Calculated properties

According to PET-MAD-S 1.6 (machine-learned potential), tetragonal NbHf4N5 (space group #139) has a lowest optical phonon at the zone centre (negative if imaginary) of 57.13 cm⁻¹.
According to PBE+D3(BJ), monoclinic aluminum chloride (space group #12) ((001) plane strained biaxially by -1.5%) has a lowest optical phonon at the zone centre (negative if imaginary) of 118.3 cm⁻¹, a mean electronic relative permittivity of 3.149 and a long-wavelength refractive index (mean over directions) of 1.775. In experiments on unstrained AlCl3 (C2/m), the refractive index is 1.56 (at 589 nm).
According to PBE+D3(BJ), trigonal ordered Zr0.5Ti0.5SSe (space group #156) has a lowest optical phonon at the zone centre (negative if imaginary) of 36.77 cm⁻¹.
According to EAM (force field), hexagonal close-packed aluminum ((0001) plane strained biaxially by +1%) has a lowest optical phonon at the zone centre (negative if imaginary) of 118.5 cm⁻¹.